Re in P63/mmc, hexagonal, O interstitial (O_i), ground-state site, O–Re coordination number 4, oxygen uptake from H2O with H2 evolution; r2SCAN (remark: this method missed its lab check on heats of solution); solution energy without ZPE correction: 2.51 eV; ZPE-corrected solution energy: 2.33 eV
polar o-HfO2 co-doped on the cation sublattice with Sr (6.25%) and Ta (12.5%), 0 GPa, one Hf26Ta4Sr2O64 quasirandom supercell, spatially uniform +P to −P switching, tetragonal pathway; r2SCAN+rVV10; saddle-point volume per cation site: 33.62 Å3; computed band gap (at the transition state): 4.1 eV
an antiparallel bilayer of CdI2-type ZnBr2 on GaSe in AbbA BaC stacking, sites lettered from the bottom, anions in capitals, strained to a common lattice; r2SCAN+rVV10 (remark: not checked against measurements); interlayer separation measured between the facing planes of atoms: 3.324 Å; electrostatic potential difference (vacuum above minus vacuum below): 70.1 mV; rigid-layer breathing mode frequency: 26.4 cm-1; electron transfer from the bottom layer to the top layer: -1.71 ×10¹² cm⁻²
F on O's site in amorphous Ga-Zn oxide (Ga:Zn = 1:2), at an O site originally bonded to Ga at 1.85 Å, Zn at 2.01 Å, Zn at 2.01 Å, Zn at 2.10 Å, Fermi level at the conduction band minimum, against ½F2 and ½O2; HSE06 (relaxed in HSE06) (remark: a learned potential made the glass; not checked against measurements; one site in one model; may include the glass's own relaxation); formation energy of the defect in the +1 charge state: -0.03 eV; formation energy of the defect in the -1 charge state: -0.11 eV
HfN in Fm-3m; RPBE on rescaled r2SCAN geometries (remark: not checked against measurements); bulk ballistic conductance per unit area along [1-21] at 300 K: 1.13 ×10¹⁵ S/m²
amorphous Ga2O3, Ga atom (bonded to 4 O; to 5 O without the defect; 2.95 Å from the defect) at interstitial H (charge +1; as a hydroxyl; nearest metals Ga at 2.4 Å, Ga at 2.5 Å, Ga at 2.5 Å, Ga at 2.6 Å and Ga at 3.0 Å); HSE06 on r2SCAN geometries (remark: such values missed their lab check; a learned potential made the glass); C_Q (e²qQ/h) of ⁷¹Ga: -19.2 MHz
bare β-Si3N4(0001), Si atom (in H2ISi; bonded to 2 H and I, and to N of the surface) of reacted SiH2I2 (split into H2ISi (on N and Si) and I (on Si)), coverage 0.67 per nm²; HSE06 ΔSCF on r2SCAN+rVV10 geometries (remark: not checked against measurements; the surface is metastable, as it has a lower form; other products may be lower); Si 2p3/2 core-level shift relative to Si bonded to 2 H and 2 I in gas-phase SiH2I2: -0.73 eV
rock salt PbS, C incorporated on the S sublattice (C_S); HSE06; nearest-neighbour distance d_NN of C (neighbour: S), charge +4: 1.58 Å; magnitude of the C displacement from its lattice site for defect charge +4: 3.45 Å; nearest-neighbour distance d_NN of C (neighbour: S), charge +3: 1.63 Å; magnitude of the C displacement from its lattice site for defect charge +3: 3.37 Å; nearest-neighbour distance d_NN of C (neighbour: Pb), charge -2: 2.59 Å; magnitude of the C displacement from its lattice site for defect charge -2: 0.00 Å
Al2SbAs in P-4m2, interstitial Ti, an ordered alloy; r2SCAN+rVV10; QTAIM charge of the Ti atom with the defect in the +2 charge state: 1.16 e; QTAIM charge of the Ti atom with the defect in the +1 charge state: 0.96 e
anatase TiO2 in I41/amd, tetragonal, Sn incorporated on the Ti sublattice (Sn_Ti), M_tot = 1 μ_B at q = +1, M_tot = 0 μ_B at q = 0; HISS; configuration coordinate displacement ΔQ for the +1/0 transition: 2.48 amu^½ Å; largest atom displacement on changing charge state, +1/0: 0.20 Å
hydroxylated (0001) surface of α-Al2O3 at a bridging OH coverage of 15.3 nm⁻², band of the bend of OH bonded to two Al (mixed with the symmetric N-C stretch of CH3 bonded to N; rock of CH3 bonded to N; the higher in wavenumber of 2 such; one mode per cell) at the reacting site after the step O-H* + SiMe2(NMe2)2 → O-SiMe2(NMe2)* + HNMe2, cell area 1.4 nm²; r2SCAN+rVV10 (remark: not checked against measurements; the product may have lower forms); IR intensity per cell with the field normal to the surface: 5.4 km/mol
Pca2₁ HfO2 with 6.25% In on cation sites, compensated by vacancies on 1.56% of O sites, biaxially strained (-2%) (001) film, single Hf30In2O63 SQS, coherent polarization reversal, O-crossing path through Pbcm (cation planes traversed); r2SCAN (remark: the same calculation in r2SCAN+rVV10 missed its lab check; real films switch at far lower fields); homogeneous-switching coercive field from the path's steepest slope, forward: 23.2 MV/cm; backward-switching intrinsic E_c, from the steepest gradient of the energy–polarization path: 22.0 MV/cm
wurtzite GaN, Ta incorporated on the Ga sublattice (Ta_Ga), charge +1, spin 1/2, about Cs symmetry, nucleus: Ga with 4 N at 1.94 to 1.98 Å, 3.28 Å from the atom with the most spin, mean of 2 alike; HSE06 (remark: rough, as it's sensitive to the k-mesh; the isotropic part lacks core polarization); ⁶⁹Ga isotropic hyperfine coupling: 33.0 MHz; anisotropic part (A∥ − a_iso)/2 of the ⁶⁹Ga hyperfine interaction: 2.19 MHz
YAG (Y3Al5O12) in Ia-3d, Ir on Y's site, in the growth that favours it most, with chemical potentials relative to the elements of 0 eV for Ir and -7.94 eV for Y; r2SCAN with HSE06 band edges (remark: the defect may not keep this charge in a larger cell; an unsure finite-size correction; not checked against measurements); E_form at the VBM (q = +4): -1.32 eV
gaseous Pt(CO)3(SMe2)⁺, doublet, cation of: tricarbonyl(dimethyl sulfide)platinum; ωB97X-D3(BJ); largest C–Pt–S bond angle: 150 deg
dissociation of SiH2I2* into SiHI2* and H* on the Si-terminated Mo3Si(110) surface precovered with 8.9 Si atoms/nm², surface cell area 1.35 nm²; rev-vdW-DF2 (remark: DFT didn't follow the whole path); Si-H bond length in the transition state (breaking bond): 1.56 Å; ν‡ (magnitude of the imaginary frequency, fixed slab): 27 cm-1; net Bader charge of the adsorbate at the transition state: -0.05 e; ZPE correction to the forward barrier: -0.04 eV